Computed values

Within DFT (PBEsol), Mg7HgO8 in Pmmm (remark: doubtful) is found to have a harmonic average of the effective mass of holes over crystal directions of 0.911 mₑ.
K3RbAu2Sb2 in Pm was studied in HSE06 hybrid DFT, where its theoretical band gap equals 1.5 eV.
Within TASK, TiSi2-type RuAl2 is found to have a theoretical minimum direct band gap of 1.463 eV.
Sc2SbTe in R-3m (same cell size and shape as Sc2SbSe) was studied in r2SCAN meta-GGA (remark: without LO-TO splitting), where its highest optical phonon frequency at Γ equals 261 cm-1.